[ωB97X-D3(BJ)] gas-phase reaction Ti(N(CH3)2)4 + SiH3NHSiH3 → Ti(N(SiH3)2)(N(CH3)2)3 + HN(CH3)2, second reactant: a molecular model of an imide bridge; surface modeled: silicon nitride: d(Ti–N) of the new bond in the first product = 1.93 Å, MBO(Ti–N) for the new bond in the first product = 0.86, Hirshfeld stockholder charge on the first product's titanium atom = 0.52 e, new H–N bond length in the second product = 1.01 Å, Mayer bond order (MBO) of the newly formed H–N bond in the second product = 0.98